{"formula": "YCCl", "sg": "No. 12", "xc": "r2SCAN+rVV10", "formation energy per atom [eV/atom]": -1.54}
{"formula": "sodium hexachloroplumbate(IV) (Na2PbCl6)", "sg": "No. 149", "xc": "DFT (r2SCAN)", "formation energy per atom [eV/atom]": -1.40}
{"formula": "CaPtSn", "sg": "Pnma", "xc": "r2SCAN+rVV10", "formation energy per atom [eV/atom]": -1.00}
{"formula": "Tl4Nb2O7", "sg": "No. 164", "xc": "DFT (r2SCAN)", "formation energy per atom [eV/atom]": -1.92}
{"formula": "Tl2BiF5", "sg": "No. 42", "xc": "vdW-DF-cx", "formation energy per atom [eV/atom]": -2.06}
{"formula": "NaSi2P3", "sg": "No. 9", "xc": "r2SCAN+rVV10", "formation energy per atom [eV/atom]": -0.23}
{"formula": "nitrate of soda (NaNO3)", "sg": "No. 40", "xc": "DFT (r2SCAN)", "formation energy per atom [eV/atom]": -0.97, "experiment": "NaNO3 (R-3c): formation enthalpy -467.85 kJ/mol (298 K)"}
{"formula": "NaHoTi2O6", "sg": "No. 31", "xc": "DFT (r2SCAN)", "formation energy per atom [eV/atom]": -3.34}
{"formula": "ZnCrMoO4", "sg": "No. 74", "xc": "r2SCAN+U", "formation energy per atom [eV/atom]": -2.06}
{"formula": "zircon-type yttrium orthoarsenate", "xc": "DFT (r2SCAN)", "formation energy per atom [eV/atom]": -2.62}
{"formula": "Li2ZrTeO6", "sg": "No. 146", "xc": "r2SCAN+rVV10", "formation energy per atom [eV/atom]": -2.35}
{"formula": "NbO2Br", "sg": "Ama2", "xc": "r2SCAN+rVV10", "formation energy per atom [eV/atom]": -2.34}
{"formula": "iodine(I) chloride (ICl)", "sg": "No. 14", "xc": "r2SCAN+D4", "formation energy per atom [eV/atom]": -0.24, "experiment": "formation enthalpy -8.44 kcal/mol, or -0.183 eV/atom (α, 298 K)"}
{"formula": "W2Re", "sg": "No. 164", "xc": "DFT (r2SCAN)", "formation energy per atom [eV/atom]": 0.06}
{"formula": "zinc zirconate (ZnZrO3)", "sg": "No. 161", "xc": "DFT (r2SCAN)", "formation energy per atom [eV/atom]": -2.81}
{"formula": "ZrGa2", "sg": "No. 65", "xc": "DFT (r2SCAN)", "formation energy per atom [eV/atom]": -0.62}